Relaxed structures from a DFT study of the etch step (*N)2(*NH)Si(NH2) + HF(g) + NH3(g) → (*N)2SiF(NH2)···*NH2 + NH3(g) (HF adding across the Si-N back bond (to *NH), with NH3 as the proton's relay) on β-Si3N4(0001) with 6.0 NH2 and 6.0 NH per nm²

They can include metastable forms and reference structures, such as a clean host or a free molecule. Learned potentials proposed many of the starting structures, and made any amorphous part.

A slab (FH49N70Si45), relaxed in r2SCAN+rVV10 with the first 60 atoms held:
165
Lattice="13.1581 0 0 -6.5791 11.3953 0 0 0 25" pbc="T T F"
H 10.907 0.976 6
H 6.859 1.361 6
H 1.971 1.461 6
H 4.328 4.775 6
H 0.28 5.159 6
H 8.55 5.26 6
H -2.251 8.573 6
H 6.859 8.958 6
H 1.971 9.058 6
H 4.546 1.866 6.36
H -0.657 2.727 6.36
H 9.269 3.005 6.359
H -2.033 5.664 6.36
H 5.922 6.525 6.36
H 2.689 6.803 6.359
H 4.546 9.463 6.36
H -0.657 10.323 6.36
H -3.89 10.602 6.359
N 8.772 0 7.197
Si 10.487 0.212 7.197
Si 7.731 1.379 7.197
Si 1.52 2.207 7.197
N -0.203 2.392 7.197
N 4.609 2.426 7.197
N 8.752 2.779 7.197
N 2.193 3.798 7.197
Si 3.908 4.011 7.197
Si 1.152 5.177 7.197
Si 8.099 6.006 7.197
N -1.97 6.225 7.197
N 6.376 6.191 7.197
N 2.173 6.577 7.197
N -4.386 7.597 7.197
Si -2.672 7.809 7.197
Si 7.731 8.975 7.197
Si 1.52 9.804 7.197
N -0.203 9.989 7.197
N 4.609 10.023 7.197
N -4.406 10.375 7.197
N 4.386 0 8.649
N 10.985 1.02 8.649
N 1.97 1.372 8.649
N 6.783 1.406 8.649
Si 5.059 1.591 8.649
Si -1.152 2.42 8.649
Si 9.251 3.586 8.649
N -2.193 3.799 8.649
N 4.406 4.818 8.649
N 0.203 5.205 8.649
N 8.549 5.171 8.649
Si -1.52 5.389 8.649
Si 5.427 6.218 8.649
Si 2.672 7.384 8.649
N 4.386 7.597 8.649
N -2.173 8.617 8.649
N 1.97 8.969 8.649
N 6.782 9.003 8.649
Si 5.059 9.188 8.649
Si -1.152 10.017 8.649
Si -3.908 11.183 8.649
N 8.771 0 10.125
Si 10.489 0.2 10.097
Si 7.737 1.388 10.104
Si 1.507 2.208 10.102
N -0.219 2.393 10.095
N 4.619 2.411 10.097
N 8.761 2.793 10.099
N 2.193 3.799 10.13
Si 3.915 3.996 10.101
Si 1.16 5.191 10.101
Si 8.086 6.008 10.099
N -1.962 6.211 10.096
N 6.361 6.187 10.092
N 2.176 6.594 10.095
N -4.385 7.597 10.127
Si -2.665 7.799 10.102
Si 7.74 8.987 10.102
Si 1.505 9.803 10.107
N -0.22 9.989 10.094
N 4.618 10.012 10.091
N -4.398 10.39 10.096
Si 5.406 6.206 11.545
Si 5.078 9.174 11.543
N 10.985 1.006 11.552
N 1.953 1.378 11.557
N 6.802 1.421 11.562
Si 5.081 1.586 11.561
Si -1.164 2.408 11.553
Si 9.247 3.604 11.557
N 4.411 4.797 11.555
N 0.216 5.216 11.559
N 8.535 5.181 11.559
Si -1.503 5.387 11.556
Si 2.66 7.411 11.556
N 4.381 7.594 11.633
N -2.171 8.6 11.557
N 1.949 8.981 11.563
N 6.797 9.01 11.554
Si -1.16 10.005 11.558
Si -3.911 11.199 11.558
N 4.387 0 11.652
N -2.192 3.801 11.657
N -0.154 2.422 12.934
N 4.57 2.454 12.943
N 8.745 2.736 12.943
N 6.407 6.231 12.925
N -2.019 6.255 12.938
N 2.181 6.522 12.934
N -0.153 10.009 12.932
N 4.577 10.041 12.916
N -4.416 10.329 12.941
Si 10.475 0.201 12.999
Si 7.726 1.36 13.032
Si 1.543 2.208 13.022
Si 3.902 4.025 13.021
Si 1.154 5.163 13.013
Si 8.098 6.027 13.003
Si -2.684 7.832 13.023
Si 7.711 8.968 13.03
Si 1.54 9.802 13.054
N 8.782 0.007 13.171
N 2.195 3.798 13.185
N -4.389 7.603 13.181
H 4.17 1.821 13.634
H -0.509 3.063 13.639
H -2.385 5.625 13.646
H 2.94 6.475 13.614
H 6.073 6.921 13.599
H -3.666 10.293 13.631
H -0.516 10.636 13.647
H 9.37 2.886 13.728
H 4.29 9.426 13.671
H 12.113 1.007 14.377
N 6.755 1.296 14.449
N 2.088 1.38 14.434
N 4.334 4.934 14.425
N -2.239 8.721 14.433
N 6.736 8.859 14.446
N 11.115 0.84 14.5
N 0.167 5.139 14.451
N 8.548 5.189 14.467
H -0.425 5.957 14.549
N 1.977 9.024 14.501
H 1.778 0.43 14.58
H 6.081 2.022 14.634
H 8.053 4.312 14.592
H 5.307 5.169 14.553
H 1.86 8.032 14.614
H -1.26 8.905 14.599
H 6.045 9.543 14.718
H 10.754 1.716 14.897
H 2.631 9.433 15.156
H 7.213 0.962 15.284
H 2.042 1.92 15.286
H 3.912 4.617 15.286
H 0.75 5.048 15.276
H 8.368 5.785 15.268
H -2.713 8.445 15.281
H 7.219 8.512 15.262
H 10.102 4.244 15.443
H 4.398 11.146 15.408
H -1.453 3.953 15.464
N 10.802 3.551 15.711
F 4.323 10.266 15.972
H 10.775 3.45 16.719
